DFT results

orthorhombic GaNiPdAs in Pmn2_1, (0 1 0) facet, 16.9 Å thick by DFT (PBEsol) → density of states within about 0.2 eV of the Fermi energy 0.459 states/eV per atom
Bi4S3Se3 in C2/m by PBE+D3 (remark: doubtful: the gap is so narrow that the bands may be inverted) → electron effective mass 0.16 mₑ
monoclinic GeSi2N4 in P2_1/m, vanadium incorporated on the Si sublattice (site 1 of 2), sublattice concentration 1/8 by RPBE → total magnetic moment per cell 0.999 μ_B, largest local spin magnetic moment μ_spin 0.908 μ_B
tetragonal ScBS3 in I-4m2, (1 0 0) facet, 3.4 Å thick by DFT (PBEsol) → calculated band gap 1.15 eV
hexagonal NiRuSi in P-62m, (10-10) facet, 17.3 Å thick by DFT (r2SCAN) → γ_surf 2.20 J m⁻²
trigonal NiCo2Si6 in P-3m1, (11-20) facet, 5.6 Å thick by r2SCAN+rVV10 → γ_surf 2.08 J m⁻²
SnO in Pmn21, sheet, 2 layers by PBE+D3(BJ) → IP 5.13 eV [measured: SnO (P4/nmm): ionisation energy = 4.65 eV (film, p-type, measured in air, photoelectron spectroscopy in air)]
orthorhombic Si4C3Ge in Pmm2, Ga incorporated on the Si sublattice (next to 2 C), sublattice concentration 1/16 by DFT (PBEsol) → density of states within about 0.4 eV of the Fermi energy 0.072 states/eV per atom